- gaseous HF, name: hydrogen fluoride: B2GP-PLYP-D3(BJ)//ωB97X-D3(BJ) first vertical ionization energy 16.13 eV
- Ru(0001), with a quarter layer of O in hcp hollows (2×2), C atom (bonded to 3 H and C; 5.5 Å above the adsorbate-free surface's top heavy atom; one of 3 alike) of intact adsorbed Si(OEt)4, coverage 0.99 per nm²: RPBE ΔSCF on r²SCAN+rVV10 geometries (remark: not checked against measurements; the hole is probably overscreened in this small cell; a charge-transfer final state, so the main line may lie higher) core-level C 1s binding-energy shift (relative to C bonded to 3 H and C in gaseous Si(OEt)4, after adding the adsorbate-free surface's work function) 0.85 eV
- bare rutile TiO2(110), ordered monolayer of the phosphonic acid C12H27O3P (R-PO(OH)2 → RPO3H* + H*, R = dodecyl, H* on a surface anion), molecules packed at 3.49 per nm², 2 to a cell: rev-vdW-DF2 (remark: this kind of calculation missed its lab check; sensitive to the slab's thickness; protons moved, so the layer isn't quite the equation's product) adlayer thickness from the outermost atom of the uncoated surface to that of the adsorbates, disregarding hydrogen 11.4 Å
- amorphous In-Ga-Zn-O (In:Ga:Zn = 2:1:2), H atom (neighbours Zn at 1.86 Å (which has 3 O), In at 1.93 Å (5 O), In at 2.23 Å (5 O); nearest O at 2.35 and 2.56 Å) at an O vacancy holding one H (charge 0; as H on metal; the missing O was bonded to 2 In and 2 Zn; nearest metals Zn at 1.9 Å, In at 2.1 Å, In at 2.3 Å, Zn at 2.4 Å and Ga at 2.7 Å): r²SCAN (remark: not checked against measurements; a learned potential made the glass; it may ionize in a larger cell; this form is never the stable one in HSE06) isotropic ¹H HFCC -3.1 MHz, principal ¹H hyperfine coupling constant of least magnitude -0.4 MHz, intermediate-magnitude principal value of the ¹H hyperfine tensor -4.2 MHz, strongest principal hyperfine coupling to the hydrogen-1 nucleus -4.8 MHz
- an O vacancy with 2 N in place of 2 O beside it near the interface of amorphous Al2O3 on amorphous InGaZnO4, 2.0 Å into the amorphous Al2O3 from interface 1: HISS (remark: one site in one model; one charge is only metastable; the glass itself may hold the carrier; includes a wider rearrangement of the stack; the same calculation in HSE06 missed its lab check) ε(+1/0) − E_VBM, a-InGaZnO₄ 3.73 eV
- clean Cu(111), reaction Hf(NMe2)4 → C8H23HfN4* + H* (by C-H scission; Hf(NMe2)4 = tetrakis(dimethylamido)hafnium) at a full inhibitor layer of benzotriazole (bound by benzotriazole → C6H4N3* + ½ H2; 4.7 per nm²), 1.48 nm² of surface per supercell: rev-vdW-DF2//r²SCAN+rVV10 (remark: not checked against measurements; a surface atom is drawn up, over an unknown barrier; from a constrained structure, not a true saddle) energy of the transition state with respect to the separated reactants 3.10 eV, ΔE‡ (from the adsorbed state) 3.69 eV
- the gas-phase oxidative addition Rh(CH2CHCH2)(CO)2 + H2 → RhH2(CH2CHCH2)(CO)2: ωB97M-V//ωB97X-D3(BJ) (remark: this method missed its lab check on activation energies) enthalpy of the singlet transition state for step 1 of 2 relative to the separated reactants at 298 K 35.0 kJ mol⁻¹
- SiC (P6₃mc, No. 186), Ni_i at the C-terminated core of the 30° Shockley partial of a basal-plane dislocation, 4H polytype, Burgers vector 1/3⟨1-100⟩, line along ⟨11-20⟩, glide plane (0001), core structure: glide set, with its core atoms paired along the line, one defect per 12.3 Å of line: HSE06 on r²SCAN geometries (remark: not checked against measurements) stable q (core site, E_F − E_V = E_g/2) 0.00 e, equilibrium charge state q in the bulk for E_F = E_VBM + E_g/2 0.00 e, core-site defect level (+1/0) above bulk E_v 0.50 eV, core-site defect level (0/-1) above bulk E_v 2.27 eV, core-site defect level (-1/-2) above bulk E_v 2.32 eV, Fermi level above the bulk VBM at which the defect in the bulk changes between charge states +2 and +1 0.38 eV
- PtAg3 (Pm-3m): r²SCAN unit-cell parameter a 4.0523 Å
- aqueous equilibrium [CoCl3(H2O)3]⁻ ⇌ [CoCl3(OH)]²⁻ + 2 H2O + H⁺: r²SCAN-D4/SMD//B3LYP-D4 with no outer waters and a literature proton hydration energy (remark: the same calculation in ωB97M-V/SMD missed its lab check; the method's mean absolute error on like measurements is 4.0 log units) pKa (25 °C) 6.8
- Al in place of Hf paired with a vacancy of O at the 180° domain wall on (010) in polar orthorhombic (Pca21) HfO2, with the tetragonal pattern reversed and the polar layers in register, which is locally Pbca, charge +1, defect at (0, 0, 0) and (0.25, -0.25, 0.25) of the non-polar parent's cell, 3-fold O site, one defect per 53 Å² of wall, wall moving with oxygen crossing the cation plane: HSE06 on r²SCAN+rVV10 geometries (remark: not checked against measurements) domain-wall motion barrier without the defect, for the same wall area 0.930 eV
- gaseous RuMe4, name: tetramethylruthenium: ωB97X-D3(BJ) r(Ru-C) (center to ligand) 1.986 Å, smallest C–Ru–C valence angle 109 °, widest C–Ru–C angle 110 °